DFT results

With vdW-DF2, we obtain for SrPdH4 in Immm, #71 a B0 of 36 GPa.